oxygen vacancy near the GeO2/Ge(110) interface, site in the amorphous GeO2 film, 0.3 Å off interface 1, CN = 2 (Ge) by HISS (remark: one site in one model; shallow levels aren't counted) => thermodynamically stable charge state across the entire band gap of Ge 0.00 e